Simulation summary

Formula, Symmetry, System, Theory, Remark, Result
lithium copper tantalum selenide LiCu2TaSe4, "P-42m, tetragonal", "Hf substitutional on Ta (HfTa), substitution level 1/4", vdW-DF-C09, doubtful: it includes the strain energy of another functional's geometry, energy of substitution -0.42 eV
cadmium manganese oxide Cd2Mn3O8, "C2/m, monoclinic", "(110) facet, t_film = 10.0 Å", PBEsol, not the ground state, conduction band minimum below the vacuum level 4.85 eV
CoPTe, "P21/c, monoclinic", -, r2SCAN, -, unit cell dimension a 6.070 Å; cell parameter along the b axis 5.825 Å; unit-cell parameter c 6.021 Å; ρ 7.050 g/cc; avg. NN distance r_NN 2.332 Å; β angle of the conventional unit cell 105.7 °
calcium copper arsenide CaCu8As4, "I4/m, tetragonal", "(101) facet, t_film = 3.6 Å", PBEsol, -, vacuum work function 4.57 eV